Calculated properties

[RPBE] rhombohedral hafnium bismuth nitride Hf2Bi2N [R-3m, no. 166], (0001) surface plane: ΔE_S (RPBE) = 1.44 eV